Task: estimate the r2SCAN+D3(BJ) result for the (11-20) surface of MgHgSe2 (R3m) (6.4 Å film).
Answer: ionization potential (IP) 5.86 eV